Calculated properties

H elimination from the amidinate complex Ir(Me-amd)(CO)2* to Ir(CH3NC(CH3)NCH2)(CO)2* + H* on the Al-covered (11.2 per nm²) (111) face of iridium, 1.61 nm² cell, Me-amd: N,N'-dimethylacetamidinate / harmonic transition-state theory on optB88-vdW//rev-vdW-DF2 (remark: the same calculation in rev-vdW-DF2 missed its lab check on clean surfaces' barriers; the surface itself rearranges; an adsorbed state may be short-lived; the barrier may be far too high, as the path may not begin at the reactant's lowest pose; the search may have missed a lower arrangement of the layer; only an estimate, as no saddle converged; may be too fast, as any rise to the separated fragments isn't counted) / log10 of the forward rate constant in s⁻¹ (200 °C) -0.5 / log10 of the forward rate constant in s⁻¹ (300 °C) 1.9 / log10 of the forward rate constant in s⁻¹ (400 °C) 3.6
reaction AlCl3* → AlCl2* + Cl* on Al-terminated γ-TiAl(110) precovered with 3.7 CH3CH(CH3)O per nm², 1.37 nm² surface supercell / harmonic transition-state theory on optB88-vdW//rev-vdW-DF2 (remark: the same calculation in rev-vdW-DF2 missed its lab check on clean surfaces' barriers; the layer rearranges into a higher form than its reference, and a lower one may exist; an adsorbed state may be short-lived; the search may have missed a lower arrangement of the layer; no saddle, as the path falls straight to the products; may be too fast, as any rise to the separated fragments isn't counted) / log10 of the forward rate constant in s⁻¹ (200 °C) 11.8 / log10 of the forward rate constant in s⁻¹ (300 °C) 11.9 / log10 of the forward rate constant in s⁻¹ (400 °C) 12.0
the reaction RhF6* → RhF5* + F* on Rh(111) precovered with 9.9 F per nm², 1.01 nm² cell / harmonic transition-state theory on rev-vdW-DF2 (remark: this method missed its lab check on clean surfaces' barriers; may be too fast, as any rise to the separated fragments isn't counted) / log10 of the forward rate constant in s⁻¹ (200 °C) -0.9 / log10 of the forward rate constant in s⁻¹ (300 °C) 1.5 / log10 of the forward rate constant in s⁻¹ (400 °C) 3.2
reaction AlH(CH3)2* → Al(CH3)2* + H* on Al-terminated RuAl(100) precovered with 2.5 Me-amd per nm², 1.61 nm² cell, Me-amd: N,N'-dimethylacetamidinate / harmonic transition-state theory on r2SCAN+rVV10//rev-vdW-DF2 (remark: the same calculation in rev-vdW-DF2 missed its lab check on clean surfaces' barriers) / log10 of the forward rate constant in s⁻¹ (200 °C) 1.8 / log10 of the forward rate constant in s⁻¹ (300 °C) 3.9 / log10 of the forward rate constant in s⁻¹ (400 °C) 5.3 / log10 of the backward rate constant in s⁻¹ (300 °C, per site at unit coverages) 9.6 / log10 of the reaction probability per collision from the gas (300 °C, if the layer doesn't block it) 0.0